First-principles data

formula; space group; case; functional; ΔE_hydrolysis (to HF) [eV per H₂O]
ZnSbF7; Imma, #74; -; r²SCAN; 0.24
CoPtF6; R-3; anion: F; r²SCAN; -0.21